Calculated properties

1. Bi2MgS4 (space group C2/m), at 300 K: r²SCAN 3rd-order/2nd-order force ratio in percent for thermal displacements with classical statistics 18, four-phonon share of heat-carrying phonon scattering in per cent 10, percentage contribution of tunneling to thermal conductivity 14
2. Tb7RhBr12 (space group R-3): r2SCAN+rVV10 (remark: has imaginary modes) maximum imaginary frequency in the phonon spectrum (given as negative) -33 cm⁻¹